Simulation summary

| Compound | Space group | System | Theory | Remark | Result | measured |
|---|---|---|---|---|---|---|
| SnGe2SiTe2S6 | P1 | - | PBEsol | - | electron effective mass 0.59 mₑ | - |
| (100) TiRhPtAu surface | I-4m2, #119 | 5.9 Å film | r2SCAN | - | work function Φ 4.67 eV | - |
| Mg2Pt3Pd8 | P-1 | (010) surface, 11.8 Å film | PBEsol | - | surface energy σ 1.87 J m⁻² | - |
| Sr3NbAl2O9 | P-3m1, #164 | neutral strontium vacancy (V_Sr) (site 2 of 2), 45-atom cell, from the pure elements | r2SCAN | - | E_form 9.65 eV | - |
| germanium diselenide | Fdd2, #43 | germanium-site tungsten (W_Ge) (site 1 of 2), 1 in 12 | HSE06 | doubtful | theoretical width of the largest electronic gap close to EF 1.141 eV | undoped GeSe2 (amorphous): optical gap = 2.24 eV (298 K, approximate) |
| Ba2As3P3 | Cm, #8 | - | PBEsol | - | heat of formation -0.63 eV atom⁻¹ | - |
| (010) Nb2Co3Cu surface | Ama2, #40 | 12.3 Å film | HSE12s | - | magnetic moment 1.11 μ_B/atom | - |
| PdAl5 | I4/mcm, #140 | palladium-site zinc (Zn_Pd), 1 in 8 | HSE06 | - | mean density of states in a window of roughly ±0.4 eV centred on EF 0.217 states/eV per atom | - |
| AuO | C2/c, #15 | neutral oxygen vacancy (V_O), 32-atom cell, O-rich | PBEsol | - | E_form 1.66 eV | - |
| Mg2PdAu8 | C2/m | (001) surface, 6.2 Å film | r2SCAN+rVV10 | doubtful: it includes the strain energy of another functional's geometry | surface energy σ 1.43 J m⁻² | - |
| hcp Ru | P63/mmc | Lu substituting for Ru, 1 in 36 | r2SCAN | - | substitution energy 0.72 eV | - |
| SrCaAs2P4 | P1 | - | HSE06 | - | heat of formation -0.66 eV atom⁻¹ | - |